{"compound": "monoclinic CdCuBi4S8", "space_group": "C2/m, No. 12", "method": "GGA-PBEsol", "remark": "doubtful: the cell and its end members may not have kept one structure", "energy of mixing ΔE_mix (reference states: CuBi2S4 and CdBi2S4, both in space group C2/m) [meV/atom]": 16.38}
{"compound": "monoclinic Sc5Al3Ir4Co2Ni2", "space_group": "Pm, No. 6", "method": "r²SCAN", "cell volume per atom [Å3/atom]": 14.9}
{"compound": "β-BeO", "method": "r²SCAN", "median energy of optical transitions [eV]": 15.12}
{"compound": "trigonal CoAg(10-10) slab", "space_group": "P-3m1, No. 164", "system": "4.7 Å thick", "method": "r2SCAN+rVV10", "remark": "doubtful: it includes the strain energy of another functional's geometry", "surface formation energy [J m-2]": 1.44}